Calculated properties

## ZrSiO₄ [I4₁/amd], migration of the Pd interstitial, zircon-type, neutral charge state
hybrid DFT (HSE06) results
migration energy along [0 0 1]: 0.03 eV

## orthorhombic BaNb₂O₆ [C222₁], Vac_O migration, ion charge: -2, path: the easiest
HSE06 on a learned potential's paths results
diffusion energy barrier: 1.47 eV

## HfSiO₄ [I4₁/amd], migration of the S interstitial, zircon-type, 2+ charge state
hybrid DFT (HSE06) results
migration energy along [0 0 1]: 1.73 eV

## MoS2, F migration by the interstitial mechanism, bulk 2H, charge -1
CCSD(T) embedded in RPA+ results
remark: r2SCAN's barrier changed by -0.11 eV from the smaller supercell to the larger, so it may not be converged in the cell's size; The program warned of gap_may_close; this method missed its lab check
E_mig (within the (0 0 1) plane): 1.15 eV

## GaAs, migration of the Na interstitial, 1+ charge state
DFT (r2SCAN) results
3D migration barrier: 1.01 eV

## Bi₂SeS₂ [Immm], migration of the Bi interstitial, ion charge: 3, path: the easiest
r2SCAN+rVV10 on a learned potential's paths results
diffusion energy barrier: 0.37 eV

## Y₃Al₅O₁₂ [Ia3̄d], migration of the In interstitial, garnet, 3+ charge state
DFT (r2SCAN) results
3D migration barrier: 1.31 eV

## SiGe, Ga migration by the interstitial mechanism, ordered zinc-blende, charge +1
DFT (r2SCAN) results
3D migration barrier: 1.42 eV

## TiO₂, vacancy-mediated F diffusion on the O sublattice, rutile, 3+ charge state
RPA+ on HSE06's orbitals results
remark: The guest and the vacancy have formal charges of one sign, so they may repel, and be kept together only by the definition; this method missed its lab check
3D migration barrier: 1.38 eV

## BN, Al migration by the interstitial mechanism, hexagonal, charge +3
DFT (r2SCAN) results
remark: this method missed its lab check
E_mig (within the (0 0 1) plane): 0.66 eV

## ZnS [F4̄3m], migration of the O interstitial, zinc-blende, 2- charge state
DFT (r2SCAN) results
3D migration barrier: 1.76 eV

## ZnSe [F-43m], As migration by the interstitial mechanism, zinc-blende, charge -1
hybrid DFT (HSE06) results
remark: In r2SCAN, at the highest saddle, a mostly filled level lies 0.18 eV above the host's conduction edge, so with that method's gap the defect may not hold this charge there
3D migration barrier: 0.81 eV